Computed values

[DFT-PBE] O3-TiNaO2 [R-3m], (10-14) surface: work function = 1.81 eV